* Fe3Pd5 (Cmmm): r2SCAN highest magnetic moment on any atom 3.44 μ_B, magnetic polarization J 1.20 T, magnitude of the spin polarization at the Fermi level 56 %, magnetic energy difference ΔE = E_other − EFM (lowest-energy other order) 24 meV per magnetic atom
* BiV2O6 (P21/m): r2SCAN volume per atom 12.1 Å3/atom